Computed values

When B on Si's site next to Zr on Si's site in alpha-quartz SiO2 in P3221 (in its lowest form at each charge) is calculated with DD-r²SCAN (remark: the supercell may bias an open shell's anisotropy; not checked against measurements), the algebraically smallest eigenvalue of P<sub>ij</sub>, the elastic dipole tensor, in the 0 charge state (positive if the crystal expands) is -7.9 eV, the median of the three elastic dipole tensor eigenvalues for the defect with charge 0 (positive when the crystal tends to expand) is 2.3 eV and the elastic dipole tensor, max. principal value (q = 0, > 0 for expansion) is 8.2 eV.
We ran rev-vdW-DF2 on the band of the Ge-H stretch of GeH bonded to three Ge (one mode per cell) at the reacting site after the step AsH3(g) → AsH2* + H* (at the two atoms of one dimer (bare Ge and bare Ge)) on clean Ge(001)-(2×1) surface (2.6 nm² cell) (remark: the product may have lower forms) and found that its vibrational frequency in the harmonic approximation is 1954 1/cm.
We ran PBE0-D4//rev-vdW-DF2 on solid Fe2(C4H14NSi2)4 (C4H14NSi2 has SMILES C[SiH](C)[N-][SiH](C)C) (molecular crystal, space group P-1, 1 formula unit per primitive cell) (remark: the same calculation in rev-vdW-DF2 missed its lab check on differences between like compounds; melting and decomposition are ignored; this method overstates metal-organics' vapor pressures, on average over tenfold; the crystal's bond lengths may be wrong, to judge by measurements) and found that its decadic logarithm of the saturation pressure p<sub>sat</sub> in Pa at 25 °C is -5.7, its decadic logarithm of the saturation pressure p<sub>sat</sub> in Pa at 150 °C is 1.9, its decadic logarithm of the saturation pressure p<sub>sat</sub> in Pa at 200 °C is 3.8, its decadic logarithm of the saturation pressure p<sub>sat</sub> in Pa at 250 °C is 5.3 and its equilibrium sublimation temperature at p = 1 Torr is 429 K.
When Er replacing In in ZnInGaO4 in R3m, #160 (ordered model, neutral) is calculated with r²SCAN + T-matrix (remark: not checked against measurements; the real, disordered material conducts heat much less well), the lowest resonance frequency in phonon scattering from the phase shifts, including broad resonances is 1.9 THz.
We ran HSE06 ΔSCF on r²SCAN+rVV10 geometries on a Zr atom (in C6H18N3Zr; bonded to 3 N, and to 3 O of the surface) of the adsorbed product of the step O-H* + Zr(NMe2)4 → O-Zr(NMe2)3* + HNMe2 on OH-terminated anatase TiO<sub>2</sub>(001) (4.7 terminal OH nm⁻²) (coverage 0.78 per nm²) (remark: its lab check passed, but had no case like this; the real surface's full reconstruction is left out; its calibration, in a metal, may not carry over; the product may have lower forms; less sure for a transition metal in a compound) and found that its E<sub>B</sub>(Zr 3d5/2) (adsorbate-free surface E<sub>vac</sub> = 0, calibrated to one experimental line) is 186.69 eV.
When reacted hexafluorobutadiene (split into 3 × F (on Al) and C4F3 (on Al and N)) on clean (10-10)-oriented AlN surface (coverage 1.08 per nm²) is calculated with r²SCAN on r²SCAN+rVV10 geometries (remark: other products may be lower), the adsorbate-induced VL shift vs. the surface before adsorption is 1.89 eV.
When the gas-phase abstraction Ti(CH3)2Cp2 + OH → Ti(CH2)(CH3)Cp2 + H2O is calculated with PW6B95-D3(BJ)//ωB97X-D3(BJ) (remark: the same calculation in ωB97M-V missed its lab check on transition metals' reaction enthalpies), the enthalpy of reaction at 298 K is -86.9 kJ mol⁻¹.
We ran G0W0@ωB97X-D3(BJ)//ωB97X-D3(BJ) on gaseous HfCp(NH2) (name: amido(cyclopentadienyl)hafnium) (remark: not checked against measurements; spin-contaminated) and found that its BE of occupied level 1 (levels counted from the highest, degeneracies grouped) is 6.0 eV, its BE of occupied level 2 (levels counted from the highest, degeneracies grouped) is 8.9 eV, its BE of occupied level 3 (levels counted from the highest, degeneracies grouped) is 9.2 eV, its BE of occupied level 4 (levels counted from the highest, degeneracies grouped) is 9.7 eV, its BE of occupied level 5 (levels counted from the highest, degeneracies grouped) is 12.2 eV and its BE of occupied level 6 (levels counted from the highest, degeneracies grouped) is 13.3 eV.
We ran one-shot HSE06 on r²SCAN+rVV10 orbitals and geometries on a vacuum-separated HfO<sub>2</sub> (110) slab containing 8 cation planes and constructed from the tetragonal structure (space group P42/nmc) (indexed on a 3.6 × 3.6 × 5.2 Å cell, with 2 × (O replaced by 2 F) on each face per 26 Å² cell) (remark: not checked against measurements; the bare film is only metastable; it may have no barrier to the lower form; only metastable) and found that its ΔE per O → 2 F exchange vs. the bare slab (HF in, H<sub>2</sub>O out, negative if favorable) is -2.587 eV and its ionisation energy minus that of the adsorbate-free film (taken from the bulk valence band edge, mean of both sides) is 0.00 eV.
We ran r²SCAN+rVV10 on the reaction PH2* + H* → PH* + H2(g) (elimination from an adsorbed fragment; the group's H leaves with the other site's H, and its P atom bonds to that site) at two bonded surface atoms (Ga-PH2 and P-H) on otherwise clean GaP(110) (1.25 nm² cell) (remark: its k-points omit Γ, so the gap may be too wide; the surface rearranged as it relaxed) and found that its highest occupied level of the slab relative to the vacuum level before the reaction is -5.78 eV and its energy of the slab's lowest unoccupied state relative to the vacuum level before reaction is -3.88 eV.
We ran HSE06 on r²SCAN geometries on a Zn atom (bonded to 4 O; 2.48 Å from the defect) at interstitial H (charge +1; as a hydroxyl; nearest metals Zn at 2.4 Å, Zn at 2.5 Å, Zn at 2.7 Å, Zn at 2.8 Å and Ga at 3.1 Å) in amorphous In-Ga-Zn-O (In:Ga:Zn = 3:1:2) (remark: such values missed their lab check; a learned potential made the glass) and found that its zinc-67 quadrupolar coupling C_Q is -36.5 MHz.
When vacancy-mediated migration of Os in zirconium nitride in #225 (on Zr's site, paired with a vacancy of Zr) is calculated with optB86b-vdW on r²SCAN geometries (remark: the same calculation in r2SCAN missed its lab check; a structure wasn't relaxed in its final electronic state), the diffusion activation energy at constant vacancy concentration is 2.71 eV.
When gaseous C4H10BCl3O (SMILES CC[O+](CC)[B-](Cl)(Cl)Cl) (from the crystal with space group Pbcn, 8 formula units per primitive cell) is calculated with rev-vdW-DF2, the permanent electric dipole moment (μ) is 6.70 D, the lowest vibrational frequency in the harmonic approximation is 59 1/cm, the mean B-Cl bond length is 1.832 angstrom and the mean B-O bond length is 1.601 angstrom.
When a Si atom (bonded to H, and to 3 W of the surface) of intact adsorbed SiH4 on clean W(110) (coverage 0.88 per nm²) is calculated with r²SCAN on r²SCAN+rVV10 geometries (remark: partly dissociated, with a bond stretched by over 18%; at best metastable, as a reacted form is lower), the Bader charge on Si in the ground state is 1.51 e, the Si Bader charge (core-hole state, incl. hole charge) is 0.40 e and the extra electrons in the adsorbate's Bader volumes with the core hole relative to the ground state (overestimate of charge transfer) is 1.76.
When Mg on Si's site next to vanadium (V, which isn't a vacancy) on Si's site in 4H-SiC in P63mc (4H polytype, charge +1, Cs symmetry, local vibrational mode: the 2nd highest of 4, mostly of atoms other than the defect's Mg, in a phonon gap) is calculated with DFT (r2SCAN) (remark: its lab check passed, but had no case like this), the vibrational frequency in the harmonic approximation is 665 1/cm and the harmonic vibrational wavenumber after ²⁴Mg → ²⁶Mg substitution of the defect Mg atom is 663 1/cm.
When the N-Al pair (N<sub>O</sub>–Al<sub>Si</sub>) in zircon-type ZrSiO<sub>4</sub> (charge +3, C1 symmetry, local vibrational mode: the only one, mainly a stretch of O-N) is calculated with DFT (r2SCAN) (remark: its lab check passed, but had no case like this), the vibrational frequency in the harmonic approximation is 1810 1/cm, the harmonic vibrational frequency with the defect's ¹⁴N replaced by ¹⁵N is 1777 1/cm and the ω<sub>harm</sub> (¹⁶O→¹⁸O, one O at 1.16 Å from defect N) is 1764 1/cm.